Compound & Space group & Method & Density [g/cm3] & E$_{coh}$ per atom [eV atom⁻¹] \\
\hline
SnVO$_3$ & P4mm & r²SCAN+rVV10 & 5.50 & 5.53 \\